DFT results

Task: estimate the LAK result for MnNi<sub>6</sub>Ga (P4/mmm, tetragonal) (uniaxial strain ∥ [001]: -2.4%, transverse dimensions constant).
Answer: net spin moment 0.9 Bohr magnetons per atom

Task: estimate the rVV10 result for Mn<sub>3</sub>Sn (Fm-3m, cubic) (uniaxial strain ∥ [001]: -4.5%, transverse dimensions constant) (remark: not the ground state; doubtful).
Answer: net spin moment 0.3 Bohr magnetons per atom

Q: What does PBEsol give for VSn3S7Se (P3m1)?
A: The net spin moment is 0.1 Bohr magnetons per atom.

Q: What does HSE06 give for Ca<sub>2</sub>MnS<sub>3</sub> (P-3m1, trigonal) (lattice parameters set to Ca<sub>2</sub>MgS<sub>3</sub> values)?
A: The net spin moment is 0.8 Bohr magnetons per atom.

Q: What does rMS-RPBEl give for GdAgIn (P-62m, hexagonal)?
A: The net spin moment is 2.4 Bohr magnetons per atom.

Q: What does MS2 give for VFe (P4/nmm, tetragonal) (remark: doubtful)?
A: The net spin moment is 0.7 Bohr magnetons per atom.
As measured, VFe (CuZn type, Pm-3m) has a saturation moment per atom of 0.49 μB (0 K, ordered state).

Task: estimate the PBEsol result for bcc Pu (remark: not the ground state).
Answer: net spin moment 5.8 Bohr magnetons per atom

Task: estimate the PBEsol+SOC result for Y<sub>3</sub>FeIn<sub>5</sub> (P-62m, hexagonal) (remark: not the ground state).
Answer: net spin moment 0.2 Bohr magnetons per atom

Task: estimate the HSE06 result for Co2Pd2Cu3 (Imm2) (-1% uniaxial strain along [100]).
Answer: net spin moment 0.7 Bohr magnetons per atom

Task: estimate the vdW-DF result for BaSrFe<sub>2</sub>O<sub>6</sub> (P4/mmm, tetragonal) (sheared by +2.25% between the [001] and [100] axes).
Answer: net spin moment 0.7 Bohr magnetons per atom

Task: estimate the rev-vdW-DF2 result for VSeS (Pm) (on the lattice of TaSeS).
Answer: net spin moment 0.3 Bohr magnetons per atom

Task: estimate the HISS result for NbCo<sub>6</sub>Al<sub>5</sub> (Cmmm, orthorhombic).
Answer: net spin moment 0.6 Bohr magnetons per atom

Task: estimate the r²SCAN result for BaFeSbO<sub>6</sub> (P312, trigonal) (ferromagnetic (10-10) planes stacked antiferromagnetically).
Answer: net spin moment 0.0 Bohr magnetons per atom

Q: What does MS-B86bl give for Hf<sub>3</sub>V<sub>2</sub>Se<sub>9</sub>Te (P3m1, trigonal)?
A: The net spin moment is 0.1 Bohr magnetons per atom.

Task: estimate the PBEsol result for ZrCrSi<sub>4</sub>C<sub>6</sub> (Pmm2, orthorhombic) (-3% uniaxial strain parallel to [001]).
Answer: net spin moment 0.1 Bohr magnetons per atom

Task: estimate the r²SCAN result for FeCdIn<sub>5</sub> (Ama2, orthorhombic).
Answer: net spin moment 0.4 Bohr magnetons per atom